First-principles data

ωB97M-V/SMD//B3LYP-D4 run on aqueous-phase Si–N bond cleavage of Si(OSiH3)(NH2)2–NHSiH3 (silicon oxynitride cluster) by HF2⁻ in the presence of NH4⁺, 3 additional explicit water molecules, 1 M preassociated etchant, associative pathway (remark: this method missed its lab check) finished: electronic energy of the third intermediate (an adduct) with respect to the isolated reactants = -143.7 kJ/mol, TS4 (2-fold H transfer) ΔE_el vs. infinitely separated reactants = -85.6 kJ/mol, electronic energy of the fourth intermediate (an adduct) with respect to the isolated reactants = -108.7 kJ/mol, electronic energy of the fifth saddle point (breaking of the silicon–nitrogen bond) measured from the separated-reactant limit = -82.2 kJ/mol, E_elec(PC) rel. to isolated reactants = -174.8 kJ/mol
ωB97M-V/SMD//B3LYP-D4 run on the aqueous cleavage of the Si-N bond of Si(NHSiH3)2(OH)-NHSiH3 (a cluster model of silicon nitride) by HF2⁻, 3 further explicit waters, etchant at 1 mol/L, associative path (remark: this method missed its lab check) finished: electronic energy of the third intermediate (an adduct) with respect to the isolated reactants = -79.8 kJ/mol
ωB97M-V/SMD//B3LYP-D4 run on the aqueous cleavage of the Ge-O bond of Ge(OH)3-OGe(OH)3 (a cluster model of GeO2) by water, 4 further explicit waters, in pure water, associative path (remark: this method missed its lab check) finished: electronic energy of the third intermediate (an adduct) with respect to the isolated reactants = -46.0 kJ/mol, ΔE_elec of TS4 (Ge–O cleavage) vs. separated reactants = -41.8 kJ/mol, E_elec(PC) rel. to isolated reactants = -70.0 kJ/mol